First-principles data

[r²SCAN on r²SCAN+rVV10 geometries] amorphous phase of TiO2, reaction Ti-O + HCl → Ti-Cl + H-O of one molecule with one Ti-O bond, for one 1.92 Å Ti–O bond chosen for its low-energy transition state, attacked Ti coordinated by 5 O, leaving O by 3 Ti, Ti–O–Ti angles 101° and 131° to that bond (remark: barely checked against measurements; a learned potential made the glass; probably about 0.2 eV too low, to judge by coupled cluster on molecules; the search is unsure in glasses with a metal; next to no barrier is left with zero-point energy; the attacked bond doesn't fully break): activation energy relative to the molecule's lowest-energy state next to the bond = 0.02 eV
[BEEF-vdW on rev-vdW-DF2 geometries] bare AlN(10-10), ordered monolayer of the phosphonic acid C11H25O3P (R-PO(OH)2 → RPO3H* + H*, R = undecyl, H* on a surface anion), 3.24 molecules per nm², 1 per cell (remark: not checked against measurements; protons moved, so the layer isn't quite the equation's product): reaction energy per molecule relative to the uncoated surface and gas-phase molecules (negative = favorable) = -6.86 eV
[RPBE//r²SCAN+rVV10] (101) surface of α-cristobalite SiO2 with a single-silanol density of 4.9 nm⁻², etch step (*O)SiF3 + HF(g) + H2O(g) → *OH + H2O(g) + SiF4(g) (HF breaking the last Si-O back bond, with H2O as the proton's relay), periodic slab with a lateral area of 1.63 nm² (remark: r2SCAN+rVV10 missed its lab check on barriers; a barrierless path may exist; a higher saddle may lie on the way; the saddle covers only a later part of the step; the saddle covers only part of the step): activation energy from the adsorbed state = 0.84 eV, TS energy relative to isolated reactants = 0.10 eV, energy barrier for the back reaction from the adsorbed product complex = 0.69 eV, overall reaction barrier, taken as the greatest climb from any state to a later one on the energy profile including desorption = 0.84 eV
[HSE06 on r²SCAN geometries] a-InGaZnO4 at a low density of 5.24 g/cm³, In atom (bonded to 5 O; 3.96 Å from the defect) at an O vacancy holding two H (charge 0; as two H on metals; the missing O was bonded to 1 In, 1 Ga and 1 Zn; nearest metals Ga at 1.7 Å, Zn at 2.0 Å, In at 2.6 Å, Zn at 3.0 Å and In at 3.6 Å) (remark: such values missed their lab check, which had only other elements; a learned potential made the glass; includes a lasting rearrangement of the glass): QCC C_Q for In-115 = 263 MHz
[r²SCAN ΔSCF] cubic BAs (F-43m, #216), complex formed by B-site Si and antisite As on the B sublattice, charge -1, atom: Si with 5 As at 2.27 to 2.52 Å, part of the defect (remark: such values missed their lab check; one k-point can split like atoms by about 0.3 eV; the frozen core may make Si's shifts 10 to 20% too large): initial-state term of ΔEB(Si 2p) (reference: Si on the B site, defect charge +1) = -1.25 eV
[HISS] diamond (C), complex formed by an interstitial H atom and As on a lattice site, net spin moment: 0 μB for charge +2, 1 μB for charge +1 (remark: the pair isn't bound at some charges; such values missed their lab check): Franck–Condon relaxation energy in charge state +2 after a vertical transition from charge state +1 = 0.52 eV, Huang–Rhys S of the final charge state +2 after a vertical transition at the geometry of charge state +1 = 8.9, energy of the effective phonon mode at charge +2, 1D configuration coordinate for the +2/+1 transition = 58 meV, Franck–Condon relaxation energy in charge state +1 after a vertical transition from charge state +2 = 2.34 eV, Huang–Rhys S of the final charge state +1 after a vertical transition at the geometry of charge state +2 = 22, energy of the effective phonon mode at charge +1, 1D configuration coordinate for the +2/+1 transition = 107 meV
[rev-vdW-DF2] substitutional H at a site 3.0 Å below the Ru(10-10) surface, H against the vacancy wall, formation of the vacancy counted (remark: this method missed its lab check on pure metals): ΔE_sub for H replacing Ru, gas-phase ½ H2 and solid Ru references = 2.55 eV, segregation energy E_seg with respect to the same type of site at a depth of 4.6 Å (negative if this site is favoured) = -0.01 eV
[HSE06] alpha-Al2O3, complex formed by a vacant Al site and Al-site Zn, charge -2, spin 1, about C1 symmetry, nucleus: Al with 6 O at 1.80 to 2.06 Å, 1.87 Å from the atom with the most spin (remark: the isotropic part lacks core polarization): smallest-magnitude principal value of the ²⁷Al hyperfine tensor = -8.42 MHz, intermediate-magnitude principal component of A(²⁷Al) = -9.88 MHz, ²⁷Al principal hyperfine constant Aii (largest in magnitude) = -10.4 MHz